Simulation summary

tetragonal MgCd$_4$Se$_5$ (magnesium cadmium selenide) (I$\bar{4}$)
functional: r2SCAN+rVV10, from the elastic constants
v$_L$ (polycrystal): 3.76 km/s
shear-wave speed in the polycrystal: 1.70 km/s
elastic Debye temperature: 186 K